LiPbBr3 (P21/m) was studied in DFT (r2SCAN), where its volume per atom equals 32.7 Å^3/atom.
monoclinic In3Al3As2N3Sb (Cm, monoclinic) was studied in r2SCAN-L, where its average DOS within approximately ±0.4 eV of the Fermi level equals 0.101 states/eV per atom.